According to DFT-PBEsol, MgCdNF [P3m1] (at 1.5 GPa) has a minimum optical phonon frequency ω_min at the Γ point (imaginary modes negative) of 65.12 cm^-1.